Calculated properties

At the r²SCAN+rVV10 level, amorphous Si46N34C20 at 2.736 g/cm³ (remark: a learned potential made the glass; the glass is under strong stress) shows an ion-clamped dielectric constant of 5.41 and an εs of 10.3.

According to r²SCAN+rVV10, amorphous GeTeSe (atomic ratio Ge:Te:Se = 35:44:21) (remark: a learned potential made the glass) has a mass density (ρ) of 5.07 g/cm3.

According to r²SCAN with HSE06's shift, amorphous Al27.7Ti10.2O62 (remark: a learned potential made the glass) has a calculated Tauc-plot optical bandgap of 4.361 eV and an index of refraction (n) for 633 nm light of 1.887.

According to r²SCAN+rVV10, amorphous Si21.7Ti8.5Al3.7O66 (remark: a learned potential made the glass; this method failed its lab check; its conductivities tend to be low) has a harmonic (Allen-Feldman) thermal conductivity at 100 K of 0.452 W m⁻¹ K⁻¹, a harmonic (Allen-Feldman) thermal conductivity at 150 K of 0.621 W m⁻¹ K⁻¹, a harmonic (Allen-Feldman) thermal conductivity at 200 K of 0.737 W m⁻¹ K⁻¹, a harmonic (Allen-Feldman) thermal conductivity at 250 K of 0.821 W m⁻¹ K⁻¹, a harmonic (Allen-Feldman) thermal conductivity at 400 K of 0.971 W m⁻¹ K⁻¹ and a harmonic (Allen-Feldman) thermal conductivity at 500 K of 1.02 W m⁻¹ K⁻¹.